Computed values

Q: What does rev-vdW-DF2 give for rhodium manganese selenide (RhMnSe4) (space group C2/m)?
A: The mean distance from the Rh site to its 6 nearest neighbours is 2.495 Å.

Task: estimate the rVV10 result for manganese rhodium oxide (MnRhO4) (space group P21).
Answer: mean distance from the Rh site to its 6 nearest neighbours 2.021 Å